First-principles data

| crystal | space group | functional | result |
|---|---|---|---|
| C8H10N4O2 | P21/c | r²SCAN + SOC | SOC-induced valence-band spin splitting 0.00 meV; valence-band spin-splitting strength α<sub>v</sub> 0.00 eV Å; CB spin splitting 0.00 meV; linear spin-splitting coefficient of the conduction band 0.00 eV Å |
| AgSe<sub>8</sub>Ti<sub>4</sub> | F-43m | r²SCAN | enthalpy of formation -1.15 eV/atom |
| Ag<sub>6</sub>In<sub>5</sub>La<sub>3</sub> | Immm | r²SCAN | n(In 5s) per atom summed over filled states 1.2; centroid of the occupied In 5s PDOS (E<sub>F</sub> = 0) -5.87 eV; n(In 5p) per atom summed over filled states 2.4; centroid of the occupied In 5p PDOS (E<sub>F</sub> = 0) -2.26 eV |
| AsBaO<sub>6</sub>Sb | P312 | r²SCAN | effective mass of electrons in the (001) plane 0.41 m_0; electron effective mass along c 0.61 m_0 |
| Hf<sub>2</sub>MgNa<sub>2</sub>S<sub>6</sub> | C2/m | HSE06 | theoretical smallest valence-to-conduction band separation at the same k-point 3.06 eV; theoretical E<sub>g</sub> (with SOC) 2.59 eV; theoretical minimum direct band gap with spin-orbit coupling 3.05 eV |
| LuScO3 | Pnma | r²SCAN | bulk modulus 182 GPa |
| AsPdZr<sub>4</sub> | P4/mcc | r²SCAN | n(Zr 4d) per atom summed over filled states 3.1; centroid of the occupied Zr 4d PDOS (E<sub>F</sub> = 0) -1.63 eV; n(Pd 4d) per atom summed over filled states 9.1; centroid of the occupied Pd 4d PDOS (E<sub>F</sub> = 0) -3.96 eV; n(As 4s) per atom summed over filled states 1.5; centroid of the occupied As 4s PDOS (E<sub>F</sub> = 0) -12.01 eV |
| Ga<sub>2</sub>NiY<sub>5</sub> | Pbam | r²SCAN | Drude plasma frequency 1.86 eV; rms Fermi velocity ⟨v_F²⟩^(1/2) 2.09 ×10⁵ m/s; resistivity–mean free path product (ρλ) 31.6 ×10⁻¹⁶ Ω m²; minimum plasma energy ħω_p 1.36 eV; maximum Drude plasma frequency 2.19 eV; resistivity scaling figure of merit ρλ for the best axis 23.9 ×10⁻¹⁶ Ω m² |
| MgRh2Al2 | P4/mbm | r²SCAN | spectral width of the indefinite-permittivity range 0.00 eV; avg. Im ε<sub>inter</sub> for λ from 800 to 2500 nm 26 |
| MgMn2(BO3)2 | R3 | r²SCAN + SOC | MAE/V -0.23 MJ/m³; E<sub>MAE</sub> -0.078 meV per magnetic atom |
| Al<sub>2</sub>RuSc<sub>3</sub> | P4/mmm | r²SCAN | bulk modulus 101 GPa |
| ZnC<sub>4</sub>N<sub>2</sub>H<sub>4</sub>I<sub>2</sub> | P2<sub>1</sub>/m | r²SCAN+rVV10 | enthalpy of formation -0.16 eV/atom |